We ran CCSD(T) at the basis limit on CO2 leaving F2(HO)Si-OCOF and found that its reaction barrier is 0.859 eV and its net energy change on reaction is -1.075 eV. We ran HSE06 + SOC on Sn for Si in plane 1 (site 1, with 2 Ge and 2 Si as neighbours) at a contact of amorphous Ti0.33(Si,Ge)0.67 on Si0.5Ge0.5, sample 2 and found that its impurity segregation energy from the bulk is -0.12 eV and its change in electron barrier height (ΔΦB,n) is -0.049 eV. When O/Cu(111) (10 L O2 at 450 K) is calculated with kinetic Monte Carlo on the mean of r2SCAN and BEEF-vdW (remark: a bulk oxide is more stable; a saddle wasn't confirmed), the oxygen coverage is 0.17 ML. When the B diffusion step along the Si²⁺–O–Si⁴⁺ path across bridge #29 (160° angle at O) at the model B Si(001)–SiO2 interface is calculated with HSE06 (VASP, on relaxed structures, arrangements: 3, hybrid on mesh: True, test path: True), the Em is 0 eV. We ran r²SCAN on the Cu Σ13(510) GB (structure 2) with one O interstitial at site 2 and found that its E_seg per defect is -1.01 eV, its specific grain-boundary energy is 0.57 J/m^2, its grain boundary excess volume is 0.582 Å and its area-specific resistance is 0.57 fΩ m². We ran HSE06 on Pb hopping along O-Si⁴⁺-O at a Si(110)/SiO2 interface, model D (around 8: Si-O-Si 127° and 136°) (remark: the structure didn't stay intact) and found that its form. energy w.r.t. the atom in c-Si is 2.36 eV. We ran PET-MAD (a learned potential, grain ang: 16, relaxed ang: 11) on a (10-11) grain boundary in Ru with O in hole 1 and found that its E_seg per defect is -1.13 eV, its specific grain-boundary energy is -0.97 J/m^2 and its grain boundary excess volume is 0.572 Å. We ran r2SCAN (VASP, relaxed, cells: 2, spin orbit: False) on substitutional Sb on Si site 1 of plane 2, with 4 Si nearest neighbors, in sample 1 of an amorphous Ti0.50Si0.50 contact to Si and found that its impurity segregation energy from the bulk is -0.64 eV, its change in electron barrier height (ΔΦB,n) is -0.086 eV and its ΔV on dopant incorporation is 10.3 Å³. When O/Pt(1 ML)/Ru(0001) (1000 L O2 dosed at 250 K) is calculated with kinetic Monte Carlo on the mean of r2SCAN and BEEF-vdW, the oxygen coverage is 0.00 ML. When the HF + F3Si-OSi(OH)3 reaction is calculated with CCSD(T) at the basis limit, the net energy change on reaction is -0.055 eV. When substitutional B on Ge site 3 (4 Ti and 3 Si neighbors) in the amorphous Ti0.50(Si,Ge)0.50 contact film on Si0.5Ge0.5 (wide sample 3) is calculated with r2SCAN (VASP, relaxed, force limit: 0.01), the impurity segregation energy from the bulk is -0.94 eV, the change in electron barrier height (ΔΦB,n) is -0.043 eV and the ΔV on dopant incorporation is -16.8 Å³. We ran r2SCAN (VASP, relaxed, force limit: 0.01) on an amorphous Ti0.50(Si,Ge)0.50 contact on Si0.5Ge0.5 (sample 17) with As next to 3 Ti, 2 Ge and 2 Si atoms at void site 3 of the film and found that its impurity segregation energy from the bulk is -0.72 eV, its change in electron barrier height (ΔΦB,n) is 0.132 eV and its ΔV on dopant incorporation is 16.5 Å³. We ran r2SCAN (CP2K, on a learned potential's structure, mesh ang: 28, transmission mesh ang: 130) on a Σ5(210) rhodium grain boundary with oxygen occupying interstitial position 1 and found that its area-specific resistance is 0.768 fΩ m². We ran r2SCAN (VASP, relaxed) on P for Si in plane 1 (site 3, with 4 Ti and 2 Si as neighbours) at a contact of amorphous Ti0.50Si0.50 on Si, sample 7 and found that its impurity segregation energy from the bulk is -1.25 eV, its change in electron barrier height (ΔΦB,n) is -0.06 eV and its ΔV on dopant incorporation is -0.744 Å³. We ran HSE06 (VASP, on relaxed structures, cutoff ev: 650, fock grid: Accurate) on O diffusion via O-Si⁴⁺-O around site 60 in model D of amorphous SiO2 (Si-O-Si bond angles of 127° and 130°) and found that its Em is 2.34 eV. We ran r²SCAN on the (110) twist grain boundary (Σ = 3) of Cu containing substitutional solutes, O on the spacious site and S on the confined site and found that its E_seg per defect is -0.65 eV and its grain boundary excess volume is 1.43 Å.